First-principles data

| Crystal | Space group | System | Theory | Remark | Result |
|---|---|---|---|---|---|
| CuScSe2 | #62 | - | PET-OMat-S (machine-learned potential) | - | bulk modulus 60 GPa |
| Ru2SrO6 | #162 | -4.5% equibiaxial strain in (0001) | PET-MAD-S 1.6+D3(BJ) (machine-learned potential) | - | lowest optical phonon at the zone centre (negative if imaginary) 76.75 cm⁻¹ |
| AlPt6Mg | #123 | - | HSE06 | without LO-TO splitting | highest zone-center phonon frequency 294 cm⁻¹ |
| ZnIrNb | #187 | - | GAM | without LO-TO splitting | highest zone-center phonon frequency 266 cm⁻¹ |
| Fe8SbAs2P | #44 | - | WC | - | net magnetic moment 1.05 μB per atom |
| Rh5Ni | P4/mmm | -1% uniaxial strain along [001] | GGA-PBEsol | without LO-TO splitting | highest zone-center phonon frequency 264 cm⁻¹ |
| PbZrHf2O8 | #82 | - | r²SCAN | - | highest zone-centre vibration of the computed cell 693.4 cm⁻¹ |
| LuO | #194 | in the ScO lattice | optB86b-vdW | - | density of states within about 0.2 eV of the Fermi level 0.263 states/eV per atom |
| Co2ZrP2 | #164 | - | r²SCAN | - | formation energy -0.93 eV per atom |
| In4AsPSb2 | #8 | applied [010]–[100] shear of +2.4% | r²SCAN+SOC | - | energy relative to the unstrained cell 1.115 meV/atom; shear stress 0.482 GPa |
| CaMg2NP | P4/mmm | - | r²SCAN | - | mean electron effective mass 0.10 electron masses |
| GaMn2AgTe4 | #121 | - | HSE06 | - | theoretical band gap 2.16 eV |
| GaIn3P3As | #8 | +1.2% equibiaxial strain in (001) | r²SCAN | - | lowest optical phonon at the zone centre (negative if imaginary) 53.45 cm⁻¹ |
| ordered GaP0.8Sb0.2 | #82 | - | LDA | - | hole mass (harmonic mean over directions) 0.163 m_e |
| TaBiBa2O6 | #148 | - | GGA-PBEsol | - | mean electronic relative permittivity 5.677; long-wavelength refractive index (mean over directions) 2.383; birefringence (extraordinary less ordinary index) -0.029 |
| Ga2Al3P2Sb3 | R3m | at 3 GPa | PET-OMAD-S (machine-learned potential) | without LO-TO splitting | highest zone-center phonon frequency 391 cm⁻¹ |